r2SCAN predicts that hcp Cd in P63/mmc (at 1.5 GPa) (remark: doubtful: the k-mesh, or the interpolation on it, may be too coarse) has a relative volume change of -4.206 %.
r²SCAN+rVV10 predicts that ordered Sn0.375Si0.625C in P3m1, No. 156 (under an applied pressure of 1 GPa) has a relative volume change of -1.024 %.
PBEsol predicts that Gd2MoO6 in I-42m (at 12 GPa) has a relative volume change of -7.675 %.
PBEsol gives Ni2Rh5 in I4/mmm, No. 139 (under an applied pressure of 8 GPa) a relative volume change of -2.781 %.